Simulation summary

* PbSi6CGe6 [Cm, no. 8], -1% isotropic strain within the (001) plane: DFT-r2SCAN maximum first-shell bond length around silicon 2.440 angstrom, lattice strain perpendicular to the (001) planes 0.431 %
* ScRhCoSi2 [C2, no. 5], uniaxial [100] strain of +0.5%: DFT-r2SCAN maximum first-shell bond length around silicon 2.375 angstrom, avg. transverse strain εT -0.114 %
* TiMo2TaSi4 [Pmm2, no. 25], -2.4% isotropic strain within the (100) plane: DFT-r2SCAN maximum first-shell bond length around silicon 3.208 angstrom, lattice strain perpendicular to the (100) planes 2.732 %
* orthorhombic tridymite (SiO2) [C2221, no. 20], +2.4% isotropic strain within the (010) plane: DFT-HSE06 maximum first-shell bond length around silicon 1.609 angstrom, lattice strain perpendicular to the (010) planes -0.442 %
* ordered ZnSiP0.5SbAs0.5 [C2, no. 5], +4.5% isotropic strain within the (001) plane: DFT-HSE06 maximum first-shell bond length around silicon 2.621 angstrom, lattice strain perpendicular to the (001) planes -2.987 %
* CSi5 [C222, no. 21], +1.5% isotropic strain within the (010) plane: DFT-r2SCAN maximum first-shell bond length around silicon 2.352 angstrom, lattice strain perpendicular to the (010) planes -1.106 %
* TiPtNi2Si4 [Pm, no. 6], uniaxial [001] strain of -1%: DFT-r2SCAN maximum first-shell bond length around silicon 2.647 angstrom, avg. transverse strain εT 0.362 %
* BaAg2SiSe2Te2 [Fmm2]: DFT-HSE06 maximum first-shell bond length around silicon 2.512 angstrom
* Co2Ni3Si10 [Immm], +1.2% biaxial strain in the (001) plane: DFT-r2SCAN maximum first-shell bond length around silicon 2.738 angstrom, lattice strain perpendicular to the (001) planes -0.828 %
* ordered Ge1.5Si1.5C [Pmm2, no. 25], uniaxial [001] strain of -1.2%: DFT-r2SCAN maximum first-shell bond length around silicon 2.312 angstrom, avg. transverse strain εT 0.336 %
* ordered IrNiGe1.5Si0.5 [Pm, no. 6], -1.5% isotropic strain within the (010) plane: DFT-r2SCAN maximum first-shell bond length around silicon 2.460 angstrom, lattice strain perpendicular to the (010) planes 1.791 %
* Ga2SiO5 [Pnma, no. 62], under 6 GPa pressure: DFT-r2SCAN maximum first-shell bond length around silicon 1.634 angstrom, ΔV/V0 -3.569 %
* Al8SiCN4S2 [Amm2, no. 38], uniaxial [100] strain of -1.5%: DFT-r2SCAN maximum first-shell bond length around silicon 2.281 angstrom, avg. transverse strain εT 0.434 %
* orthorhombic BeSiN2 [Pna21, no. 33], -1% isotropic strain within the (010) plane: DFT-HSE06 maximum first-shell bond length around silicon 1.738 angstrom, lattice strain perpendicular to the (010) planes 0.455 %
* Ti4MoSi3 [Cmmm, no. 65], under 4 GPa pressure: DFT-r2SCAN maximum first-shell bond length around silicon 3.005 angstrom, ΔV/V0 -2.332 %
* ordered Sn0.25Si0.75O2 [Immm, no. 71], uniaxial [100] strain of -0.75%: DFT-r2SCAN maximum first-shell bond length around silicon 1.973 angstrom, avg. transverse strain εT 0.243 %